Within PBEsol, orthorhombic Bi6Ca4O13 (space group #38) (at 15 GPa) (remark: without LO-TO splitting) is found to have a top optical phonon of 720 cm-1.

monoclinic Pt2Cs4S2TeSe (space group #8) (at 4 GPa) was studied in r2SCAN (remark: without LO-TO splitting), where its top optical phonon equals 325 cm-1.

Within PET-OMat-S (machine-learned potential), hexagonal AgNb2C (space group #194) (remark: without LO-TO splitting) is found to have a top optical phonon of 644 cm-1.

Within r2SCAN, trigonal Ga3Co2 (space group #164) (remark: without LO-TO splitting) is found to have a top optical phonon of 288 cm-1.

Within PBEsol, tetragonal InCd2AgS4 (space group #121) (remark: without LO-TO splitting) is found to have a top optical phonon of 306 cm-1.

rhombohedral MgTe (space group #160) (-1% (0001) biaxial strain) was studied in r2SCAN (remark: without LO-TO splitting), where its top optical phonon equals 278 cm-1.

monoclinic Cu2MgSiTe3Se (space group #8) was studied in PET-OMat-S (machine-learned potential) (remark: without LO-TO splitting), where its top optical phonon equals 357 cm-1.

Within PBEsol, triclinic Sn2Ag4S2Te3Se (space group #1) (remark: without LO-TO splitting) is found to have a top optical phonon of 276 cm-1.